Calculated properties

Calculations on Ti3Cu2O (space group P4132, cubic) with r²SCAN yield a K0 of 164 GPa.
Calculations on the (001) surface of La5PdSe4 (space group I4/mmm) with BEEF-vdW, on RPBE's structures yield a BEEF-vdW oxygen adsorption energy E_ads of -1.58 eV, a BEEF-vdW adsorption energy of CO of -0.58 eV and a ΔE_O* − ΔE_CO* (BEEF-vdW) of -0.99 eV.
Calculations on Li2Cd2O3 (space group R-3m) with r²SCAN, harmonic yield a minimum optical phonon frequency at q = 0 (r2SCAN, imaginary given as negative) of 94 cm-1, a highest optical phonon frequency at the Gamma point calculated with r2SCAN without LO/TO splitting of 567 cm-1, a lowest cell-doubling phonon frequency (r2SCAN, negative if imaginary) of 53 cm-1, a r2SCAN most negative phonon frequency (0 if no imaginary modes) of 0 cm-1, an upper limit of the r2SCAN phonon spectrum of 667 cm-1 and a first moment of the normalized r2SCAN phonon density of states of 311 cm-1.
With r²SCAN, we obtain for Ce2Zn (space group I4/mmm, tetragonal) a ΔEf of -0.1 eV/atom.
Calculations on CeB4 (space group P4/mbm, tetragonal) with GGA-PBEsol yield a ΔEf of -0.6 eV/atom.
Calculations on La3SbSe2(103) (space group Immm, orthorhombic) with r²SCAN yield a WF of 2.8 eV.
Calculations on ReAlGe (space group I4mm, tetragonal) with r²SCANh yield a calculated smallest valence-to-conduction band separation at the same k-point of 1.19 eV, a calculated energy gap including spin-orbit interaction of 0.51 eV, a crystal density of 11.22 g cm⁻³ and an energy relative to competing phases of -52 meV/atom.
Calculations on Mg2ZnO3(100) (space group Cmc21, orthorhombic) with r²SCAN yield a specific surface energy of 1.4 J/m².
Calculations on PdAl (space group R-3) with r²SCAN+rVV10 yield a modulus of rigidity (G) of 74 GPa and an elastic modulus (E) of 193 GPa.
Calculations on Ba3Y2O6 (space group I4/mmm, tetragonal) with r²SCAN yield a ΔEf of -3.2 eV/atom.
Calculations on B2 HfRu (space group Pm-3m) with r²SCAN yield a K0 of 209 GPa.
Calculations on Sc3NiSi2 (space group Pnma, orthorhombic) with r²SCAN yield a ΔEf of -0.8 eV/atom.
Calculations on V2InN(10-10) (space group P63/mmc, hexagonal) with GGA-PBEsol yield a specific surface energy of 1.6 J/m².
Calculations on RbGa7(0001) (space group R-3m, rhombohedral) with r²SCAN yield a specific surface energy of 0.5 J/m².
With r²SCAN, we obtain for ordered NiGe0.25Si0.75(012) (space group P21/m, monoclinic) (remark: on (012), next to Ni and Si) a r2SCAN dissociative adsorption energy of H2 (adjacent fragments) of 0.17 eV.
With r²SCAN, we obtain for FeIrO4 (space group I41md, tetragonal) a modulus of rigidity (G) of 86 GPa and an elastic modulus (E) of 230 GPa.
Calculations on Bi7ScV24O72 (space group C2, monoclinic) with r²SCAN yield a ΔEf of -2.3 eV/atom.
With GGA-PBEsol, we obtain for Mg2HgCdS4 (space group I-42m, tetragonal) a cell volume per atom of 24 Å³/atom.
Calculations on Y7TaPd40Sn8 (space group I4/mmm, tetragonal) with GGA-PBEsol yield a ΔEf of -0.7 eV/atom.
Calculations on LaCoAl4 (space group Pmma, orthorhombic) with r²SCAN yield a K0 of 90 GPa.
With evGW0 from r²SCAN, we obtain for MgGa2SiN4 (space group I-42m, tetragonal) a lowest direct quasiparticle bandgap at the evGW₀ level of 5.01 eV.
With r²SCAN+U, we obtain for LiCrMo2O8 (space group P-1, triclinic) a K0 of 62 GPa.
Calculations on Ba24Ge7MoO40 (space group I-4m2) with r²SCANh yield a crystal density of 6.04 g cm⁻³ and an energy relative to competing phases of 20 meV/atom.
Calculations on Ca6Ag16N (space group Im-3m, cubic) with r²SCAN yield a net magnetization of 0.0 μB per atom.
Calculations on Cr as a dilute alloying solute in TaV2C2 (space group R-3m, rhombohedral) with GGA-PBEsol yield an enthalpy of solution of Cr substituting for V of 0.63 eV, a solution energy of Cr on the V site at saturation of 0.63 eV and a relaxation volume of Cr on the V site of -1.6 Å^3.
Calculations on Bi3InSe6(11-20) (space group R3m, rhombohedral) with r²SCAN+rVV10 yield a specific surface energy of 0.6 J/m².
Calculations on Rb3Hg2Cl7 (space group I4/mmm, tetragonal) with r²SCAN yield a modulus of rigidity (G) of 8 GPa and an elastic modulus (E) of 22 GPa.
With r²SCAN+rVV10, we obtain for Y12Ni6Pb (space group Im-3, cubic) a ΔEf of -0.4 eV/atom.
With r²SCAN, we obtain for La2GeS (space group R-3m) a K0 of 64 GPa.
With r²SCAN, we obtain for Ga2GeSe (space group I-42d, tetragonal) a shallow-donor binding energy in the hydrogenic effective-mass approximation of 2.9 meV, an aB* of a hydrogen-like donor of 158.6 angstrom and a static relative permittivity εr screening a point charge of 15.9.
Calculations on Y4Te3 (space group Cmmm, orthorhombic) with r²SCAN, harmonic yield a minimum optical phonon frequency at q = 0 (r2SCAN, imaginary given as negative) of -45 cm-1, a highest optical phonon frequency at the Gamma point calculated with r2SCAN without LO/TO splitting of 206 cm-1, a lowest cell-doubling phonon frequency (r2SCAN, negative if imaginary) of -35 cm-1, a r2SCAN most negative phonon frequency (0 if no imaginary modes) of -45 cm-1 and an upper limit of the r2SCAN phonon spectrum of 206 cm-1.
Calculations on Sc6WO12 (space group R-3) with HSE06 yield a calculated smallest valence-to-conduction band separation at the same k-point of 4.83 eV and a calculated energy gap including spin-orbit interaction of 4.61 eV.